trigonal Ti₃TaIn₂ (112̄0) in P3̄m1, 9.3 Å thick film by r²SCAN+SOC -> work function 4.6 eV
tetragonal Ba₂AgO₄ (001) in I4/mmm, 12.9 Å thick film by HSE12s -> work function 3.7 eV
hexagonal BaTiBi₃ (101̄0) in P6₃/mmc, 19.5 Å thick film by PBEsol -> work function 3.7 eV
trigonal Y₃PtZn₂ (112̄0) in P3̄m1, 9.8 Å thick film by MS-B86bl -> work function 3.3 eV
MnCu2Zn6 in C2/m, (001) surface, 11.3 Å film by PBEsol (remark: not the ground state) -> work function 4.4 eV
cubic Y₃Fe₄Ga₄ (001) in I4̄3m, 3.6 Å thick film by HSE12 -> work function 4.7 eV
orthorhombic Sc₃MnC₃ (001) in Cmcm, 9.3 Å thick film by r2SCAN -> work function 3.6 eV
monoclinic ordered Ba₀.₅Sr₁.₅Zn (110) in C2/m, 12.8 Å thick film by HSE06 -> work function 2.6 eV
tetragonal Ta₂Ru (001) in I4/mmm, 4.8 Å thick film by r²SCAN+SOC -> work function 3.8 eV
orthorhombic Pd₂B (110) in Pnnm, 10.4 Å thick film by MGGAC -> work function 4.4 eV
ZrPd2In, (110) film, about 7 Å thick, with Al for the outermost In by BLYP -> work function 3.8 eV
BaIrAs2 in Cmcm, (001) surface, 6.8 Å film by SOGGA -> work function 3.3 eV
tetragonal GeSiC (110) in I4₁md, 5.9 Å thick film by mBEEF -> work function 5.3 eV
Fe3C-type Pt₃Si (100), 13.8 Å thick film by HSEsol -> work function 5.1 eV
LaPdIn₂, (001) slab, ca. 11 Å thick, outermost indium exchanged for zinc by rev-vdW-DF2 -> work function 4.0 eV
Ti2TaGe2 in P4/mbm, (100) surface, 10.2 Å film by HSE06 -> work function 4.2 eV
cubic TiRhCoZn (110) in F4̄3m, 6.2 Å thick film by HSE06 -> work function 4.3 eV
tetragonal TaNbSn (100) in I4mm, 7.0 Å thick film by r2SCAN -> work function 4.0 eV
tetragonal V₄W₃Cr (110) in P4/mmm, 10.7 Å thick film by r2SCAN -> work function 4.8 eV
tetragonal ordered Nb₂W₀.₅Mo₂.₅ (110) in P4/mmm, 6.8 Å thick film by HSE06 -> work function 4.7 eV
Au₃Sb₂, (0001) slab, around 8 Å in thickness by v2-sregTM -> work function 4.5 eV
cubic Ca₂Sn (311) in Fm3̄m, 11.3 Å thick film by PBEsol -> work function 3.2 eV
cubic ScTiIrNi (110) in F4̄3m, 10.9 Å thick film by HISS+SOC -> work function 3.9 eV
tetragonal ScV₂Ga₄ (101) in I4/mmm, 8.0 Å thick film by PBEsol -> work function 4.6 eV